DFT results

compound & space group & system & method & remark & electron affinity [eV] \\
\hline
CaCdF₄ (100) & Pmmn, No. 59 & 5.8 Å film & PBE0@PBE & - & 2.4 \\
Ga₆Te₃SeS₂ & - & nanosheet & DFT (PBEsol) & doubtful & 3.9 \\
HfNbNO₃ (100) & P2₁, No. 4 & 14.9 Å film & DFT (r2SCAN) & - & 4.4 \\
In3Al2As5 & R3m & (11-20) surface, 8.4 Å film & DFT (LDA) & - & 4.2 \\
KLuS2 & R-3m & (11-20) surface, 8.0 Å film & DFT (r2SCAN) & - & 1.9 \\
N-phase sodium niobate (112̄0) & - & 8.1 Å film & DFT (LDA) & - & 4.6 \\
MgZnI₄ & P2/m, No. 10 & nanosheet, 2 layers & HSE06@PBE & - & 3.9 \\
Hf2ZrS6 & C2/m & sheet, 2 layers & HSE06@PBE & - & 4.9 \\
MgSiO3 & C2/m & (100) surface, 18.5 Å film & DFT (LDA) & - & 3.8 \\
Hf3Zr2S10 & C2/m & sheet, 2 layers & DFT (LDA) & - & 5.5 \\
Sn₂SeS₃ & - & neutral S-on-Sn antisite (next to 4 S and 2 Se) in a sheet, 36-atom cell & HSE06@PBE & - & 5.1 \\
CdI2-type hafnium disulfide & - & nanosheet, 3 layers & DFT (LDA) & - & 5.5 \\